Simulation summary

Calculations on a (010)-oriented film of Ca2 P1 Pt1 (film thickness ~9 Å, plane indexed on the ordered lattice, Sr replacing the outermost Ca atoms) with DFT (PBEsol) yield a work function φ of 2.70 eV.
With r2SCAN meta-GGA, we obtain for a neutral Au vacancy (site 1 of 4) in Pt2PdAu9 [P4/mmm] (24-atom cell, from the pure elements) an E<sub>form</sub> of 0.90 eV.